Computed values

## Bi2Te3-type In2Te3 in R-3m
rev-vdW-DF2 results
crystal density: 6.61 g/cc
energy above the lowest-energy combination of other phases: 24 meV/atom
electronic density of states at the Fermi level N(E$_{F}$): 0.25 per eV per atom
measured: In2Te3 (sphalerite, F-43m): density = 5.8 g/cm³ (high-temperature form)